Calculated properties

- TiW4C5 (Amm2): DFT-r2SCAN volume 10.5 Å^3/atom
- SrMgSbF (#166): r2SCAN+rVV10 volume 25.0 Å^3/atom
- NaAgBeSiS$_{4}$ (#82): DFT-HSE06 calculated smallest valence-to-conduction band separation at the same k-point 4.27 eV
- brannerite-type magnesium metavanadate: DFT-HSE06 calculated bandgap 4.06 eV
- Ga$_{2}$VO$_{4}$(AsO$_{4}$) (#154): r2SCAN+rVV10 magnetic moment 0.00 μB per atom
- AgPd$_{3}$S$_{4}$ (#65): DFT-r2SCAN ΔE$_{f}$ -0.35 eV per atom
- magnesium indium selenide (#82): r2SCAN+rVV10 crystal density 4.80 g/cm3, energy above the lowest-energy combination of other phases 11 meV atom⁻¹, cohesive energy 3.47 eV per atom
- barium trititanate (#12), (40$\bar{1}$)-oriented surface: DFT-r2SCAN (remark: may be polar) surface energy γ 1.32 J/m2
- Mn$_{2}$SnO$_{6}$ (#136), (110)-oriented surface: DFT-r2SCAN surface energy γ 1.15 J/m2
- K3AsTe3 (P213): r2SCAN+rVV10 volume 38.5 Å^3/atom
- Y2BiGaO7 (Imma): DFT-r2SCAN ΔE$_{f}$ -2.56 eV per atom
- RbTaSe$_{2}$ (#194): DD-r2SCANH with spin-orbit coupling smallest vertical gap relative to the band gap E$_{g}$, both from DD-r2SCANH 0.17 eV
- Y$_{4}$C$_{3}$ (#220), (100)-oriented surface: HSE06, as a correction to r2SCAN+rVV10 ionization energy I from DFT-HSE06 3.35 eV, EA (HSE06) 2.27 eV
- Cu2BeSiSe2S2 (Pc): a search for surface states (r2SCAN) calculated energy range of the band gap covered by surface states 0.06 eV, calculated extent of occupied surface states into the band gap 0.00 eV, calculated in-gap extent of unoccupied surface states below the bulk CBM 0.06 eV
- CsAl$_{6}$O$_{2}$N$_{5}$ (#121): r2SCAN+rVV10 ΔE$_{f}$ -1.90 eV per atom
- Sm4RhSn4 (Pnma), (011) surface: DFT-r2SCAN surface energy γ 1.02 J/m2